With r²SCAN+rVV10, we obtain for BaTiO3 (P63/mmc) a calculated band gap of 2.2 eV. When BaTiO3 (P4mm) is measured, the band gap is 3.23 eV.

With DFT (PBE), we obtain for LaBS3 (Pna2_1, no. 33) a density of 3.63 g/cm³, an energy above competing phases of 93 meV/atom and a cohesive energy of 5.18 eV/atom.

Calculations on ordered ZrBr1.5Cl0.5 (P-6m2, no. 187) with r²SCAN+rVV10 yield a density of 5.27 g/cm³, an energy above competing phases of 7 meV/atom and a cohesive energy of 4.59 eV/atom.

With vdW-DF3-opt2, we obtain for P2Se3 (Cm, no. 8) a formation energy of 0.0 eV per atom.